Calculated properties

| Formula | Symmetry | Method | Mean distance from Te to its 6 nearest neighbours [Å] | Mean distance from Se to its 6 nearest neighbours [Å] |
|---|---|---|---|---|
| SrPb₂Te₂Se | No. 5 | hybrid DFT (HSE06) | 3.268 | 3.166 |